Crystal, Symmetry, System, Method, Remark, Typical distance from Sc to the nearest Sc [Å], Typical distance from Sc to the nearest Al [Å], Typical distance from Al to the nearest Al [Å]
Al3Sc, Pm-3m, "disorder due to antisite defects, long-range order parameter S = 0.00, with 1 fully ordered and 0 fully disordered", DFT (PBEsol), "the lattice partly rebuilt itself on relaxing; a cell changed shape, which a film might not allow", 3.08, 2.81, 2.69